## InSbSe4 (P2/m), temperature: 900, bands: hse06
Boltzmann transport at a constant relaxation time (r2SCAN's bands fitted to HSE06's, with spin-orbit coupling) results
Seebeck coefficient α (no doping, 900 K): -35 uV/K